{"formula": "BaCa2Si3O9", "sg": "P-1", "case": "CB electrons", "xc": "r²SCAN + spin-orbit coupling", "Seebeck coefficient at 900 K and a carrier concentration of 1e+18 cm⁻³ [uV/K]": -536, "Seebeck coefficient at 900 K and a carrier concentration of 1e+19 cm⁻³ [uV/K]": -339, "Seebeck coefficient at 900 K and a carrier concentration of 1e+20 cm⁻³ [uV/K]": -157}
{"formula": "Cu2CdSnSe2S2", "sg": "Fmm2", "case": "CB electrons", "xc": "r²SCAN + spin-orbit coupling", "remark": "The undoped crystal's own electrons and holes change the coefficient by 10 μV/K or more up to 10¹⁸ per cm³ at 600 K and up to 10¹⁹ at 900 K, and the second set's often at heavier doping and lower temperature too. Those values hang on the gap, and on giving electrons and holes the same relaxation time. r2SCAN usually makes a gap too narrow. HSE06 gives these bands a gap of 0.82 eV", "Seebeck coefficient at 600 K and a carrier concentration of 1e+18 cm⁻³ [uV/K]": -130, "Seebeck coefficient at 600 K and a carrier concentration of 1e+19 cm⁻³ [uV/K]": -123, "Seebeck coefficient at 600 K and a carrier concentration of 1e+20 cm⁻³ [uV/K]": -61}